{"compound": "ordered SnS0.5Se0.5", "space_group": "R-3m", "method": "hybrid DFT (HSE06)", "remark": "doubtful: the step to a band edge, which was taken from another method's bands, may not hold here", "calculated band gap E_g [eV]": 0.00}
{"compound": "HfS2", "system": "two-dimensional crystal, uniaxial ε = -2% along the shortest lattice translation", "method": "HSEsol", "calculated band gap E_g [eV]": 1.86}
{"compound": "CuGaCl2Br2", "space_group": "Cm", "method": "PBEsol0", "calculated band gap E_g [eV]": 2.75}
{"compound": "InSe", "space_group": "Pnnm", "lab value": "InSe (ε and β): band gap 1.25 eV (298 K, direct, approximate)", "method": "DFT (LDA)", "calculated band gap E_g [eV]": 0.22}